Simulation summary

r2SCAN gives RhPt6Zn (space group P4/mmm) an optical dielectric constant (real part, 633 nm) of -20 and an optical dielectric constant (imaginary part, 633 nm) of 26.

r2SCAN gives LaNiIrO6 (space group No. 149) a mean combined spin moment of each Ni atom and the polarization it induces of 0.89 Bohr magnetons and a mean combined spin moment of each Ir atom and the polarization it induces of 2.67 Bohr magnetons.

r2SCAN predicts that Y2Pt4Ga5 (space group No. 69) has a volume-normalized absorption cross section of a small nanosphere in water (400–700 nm) of 17 μm²/μm³ and a volume-normalized absorption cross section of a small nanosphere in water (700–1350 nm) of 5.7 μm²/μm³.

r²SCAN+rVV10 predicts that Rb3Y2NpTe6 (space group No. 12) has a valence band effective density of states Nv at 300 K of 1.2e+19 cm^-3, an energy offset ΔE to the next same-spin valence band of 0.21 eV and a magnitude of the VBM offset between spin channels of 0.64 eV.

r2SCAN gives Sc3Pd4Sn4 (space group Immm) an unscreened Drude ħω_p of 2.91 eV, a lowest principal unscreened plasma frequency of 2.41 eV, a lowest volume plasmon energy Ep of 13.25 eV, an opaque-surface solar absorptance α_sol of 47 %, a VLT (10 nm film) of 24 % and a bandwidth of hyperbolic dispersion of 0.00 eV.

r2SCAN predicts that SrPd5Sb3 (space group Cmcm) has a formation enthalpy of -0.65 eV atom⁻¹.

r2SCAN predicts that LaZnIn5 (space group No. 123) has a formation enthalpy of -0.33 eV atom⁻¹.

r2SCAN gives Heusler Co2FeSi a volume of 11.0 Å³ per atom.

r2SCAN gives GdPd2Si2 (space group No. 139) an optical dielectric constant (real part, 633 nm) of -5.3 and an optical dielectric constant (imaginary part, 633 nm) of 12.

r2SCAN predicts that K2Ge4O7 (space group No. 164) has an elastic stiffness constant C11 of 163 GPa, an elastic stiffness constant C12 of 60.3 GPa, an elastic stiffness constant C13 of 20.1 GPa, an elastic stiffness constant C33 of 63.0 GPa, an elastic stiffness constant C44 of 17.6 GPa and an elastic stiffness constant C14 of -0.8 GPa.

r²SCAN+rVV10 predicts that Ag2BiCl5 (space group No. 15) has a mh* along [101] of 1.2 m_0, a m*h,b of 2.4 m_0 and a hole effective mass mh* at 16° to the [10−1] axis of 3.2 m_0.

r²SCAN+rVV10 predicts that C12H9Cl2NO4 (space group No. 2) has a calculated VBM–CBM gap of 1.25 eV.

r2SCAN predicts that BaLa2WO7 (space group No. 14) has a minimum tungsten–oxygen bond distance d_min of 1.89 Å, a minimum lanthanum–oxygen bond distance d_min of 2.35 Å and a minimum barium–oxygen bond distance d_min of 2.65 Å.

r2SCAN gives RaAgO2 (space group No. 123) a magnitude of the O quadrupole coupling constant of 10.7 MHz and a frequency of the uppermost O NQR line of 3.18 MHz.

r2SCAN predicts that YAuZn2 (space group No. 63) has an unscreened Drude ħω_p of 4.80 eV, a lowest principal unscreened plasma frequency of 4.38 eV, a lowest volume plasmon energy Ep of 11.69 eV, a localised surface plasmon Q factor (−ε1/ε2) for 633 nm light of 0.31, an opaque-surface solar absorptance α_sol of 38 % and a VLT (10 nm film) of 31 %.

r²SCAN+rVV10 shifted to the HSE06 gap predicts that K2HfSe3 (space group No. 12) has a refractive index at 589 nm normal to the ab plane of 2.47, a b-axis refractive index at 589 nm of 2.62 and a na(589 nm) of 2.66.

r²SCAN+U gives GaCrGeO6 (space group No. 102) a formation enthalpy of -1.85 eV atom⁻¹.

r2SCAN gives CaMg5P4 (space group No. 164) a mean Bader effective charge QB of Ca of 1.47 e, a mean Bader effective charge QB of Mg of 1.63 e and a mean Bader effective charge QB of P of -2.40 e.

r2SCAN gives Y2VRu3 (space group No. 194) a total magnetic moment per atom of 0.00 μB per atom.

r2SCAN gives KLuTa6Cl18 (space group R3) a mean Bader effective charge QB of K of 0.90 e, a mean Bader effective charge QB of Lu of 2.16 e, a mean Bader effective charge QB of Ta of 1.44 e and a mean Bader effective charge QB of Cl of -0.65 e.

r²SCAN+U gives NiPtO2 (space group No. 166) a magnitude of the O quadrupole coupling constant of 3.21 MHz and a frequency of the uppermost O NQR line of 0.964 MHz.

r²SCAN+rVV10 predicts that Tl3AsSe4 (space group No. 62) has a me* along c of 0.83 m_0, an electron effective mass along the b axis of 1.0 m_0 and an effective mass of electrons along the crystallographic a axis of 1.3 m_0.

r²SCAN shifted to the HSE06 gap gives CuSn(SO4)2 (space group No. 2) a refractive index at 589 nm in a direction 51° from the b axis of 1.79, a n at 589 nm along the indicatrix axis 52° from the crystallographic c axis of 1.86 and a refractive index n at 24° from [100] (λ = 589 nm) of 1.90.

r2SCAN gives Hf2Nb2Al3 (space group No. 191) a formation enthalpy of -0.46 eV atom⁻¹.

r2SCAN gives Sr2Zn(SeO3)3 (space group P-1) an elastic stiffness constant C44 of 26.0 GPa, an elastic stiffness constant C55 of 30.4 GPa, an elastic stiffness constant C66 of 24.9 GPa, an elastic stiffness constant C14 of 4.8 GPa, an elastic stiffness constant C15 of -4.6 GPa and an elastic stiffness constant C16 of -0.3 GPa.

r2SCAN gives Pd8Te (space group I4/mmm) an elastic stiffness constant C11 of 253 GPa, an elastic stiffness constant C12 of 101 GPa, an elastic stiffness constant C13 of 157 GPa, an elastic stiffness constant C33 of 193 GPa, an elastic stiffness constant C44 of 54.7 GPa and an elastic stiffness constant C66 of 6.0 GPa.

r2SCAN gives PtAlSi (space group No. 216) a N(EF) with SOC of 0.30 per eV per atom and a cohesive energy with SOC of 5.26 eV atom⁻¹.

r2SCAN gives TaFe9Al2 (space group No. 123) an unscreened Drude ħω_p of 2.96 eV, a lowest principal unscreened plasma frequency of 2.41 eV, a lowest volume plasmon energy Ep of 19.48 eV, a localised surface plasmon Q factor (−ε1/ε2) for 633 nm light of 0.09, an opaque-surface solar absorptance α_sol of 38 % and a VLT (10 nm film) of 17 %.

r²SCAN+rVV10 shifted to the HSE06 gap gives Cs2NiAs2 (space group Cmcm) a RI (long-wavelength limit) of 2.66, a high-frequency relative permittivity of 7.09, an index of refraction at 589 nm of 3.70, a long-wavelength Δn of 0.258, an optical anisotropy Δn (589 nm) of 1.279 and an absorption threshold for vertical transitions at α = 1 μm⁻¹ of 1.78 eV.

r2SCAN gives Ta4Nb7 (space group P-1) an elastic stiffness constant C45 of -6.3 GPa, an elastic stiffness constant C46 of 9.4 GPa and an elastic stiffness constant C56 of -0.6 GPa.

r2SCAN gives Mg3Ag2Zn (space group P4/mmm) a volume-normalized absorption cross section of a small nanosphere in water (400–700 nm) of 8.0 μm²/μm³ and a volume-normalized absorption cross section of a small nanosphere in water (700–1350 nm) of 2.6 μm²/μm³.

r2SCAN gives Ba2NiAgZn6 (space group No. 225) a volume of 22.8 Å³ per atom.